DFT results

| Formula | Space group | System | Theory | Result |
|---|---|---|---|---|
| hexagonal InGaO3 | #194 | Te_Ga, 12.5% Te doping | r2SCAN | a-axis length 3.366 Å; lattice parameter c 12.13 Å; average bond length at the dopant site (5 nearest neighbors) 2.135 Å; atomic volume change ΔΩ/Ω_0 3.479 % |
| Ti4Ni2O | Fd-3m | Cu substituting for Ni, 1 in 8 | r2SCAN | a-axis length 11.30 Å; average bond length at the dopant site (12 nearest neighbors) 2.693 Å; atomic volume change ΔΩ/Ω_0 0.415 % |